Computed values

formula	symmetry	system	functional	result
AgHg2	I4/mcm	-	r2SCAN+rVV10	formation energy per atom 0.03 eV per atom
Co3Pd	P63/mmc	dilute Cu solute	r2SCAN	solution energy of Cu relative to its pure element 0.37 eV; Cu dissolution enthalpy under solute-saturated conditions 0.58 eV; lattice volume change per dissolved copper atom -3.3 Å^3; enthalpy of solution at saturation relative to that from the pure element 0.21 eV
BaO8P2Sr2	#160	-	HSE06	magnetization M 0.00 μB per atom
O6Sc3Y	#206	Sn dopant on an Y site	the study of a defect (r2SCAN, against HSE06's band edges)	mid-gap defect formation energy in the most favourable chemical-potential limit -0.28 eV